{"compound": "ZnRh2O4", "space_group": "Fd-3m, No. 227", "method": "r2SCAN meta-GGA", "highest polar longitudinal frequency [cm-1]": 626}
{"compound": "GdMoO4F", "space_group": "P2_1/c, No. 14", "method": "r²SCAN and HSE06", "highest polar longitudinal frequency [cm-1]": 993}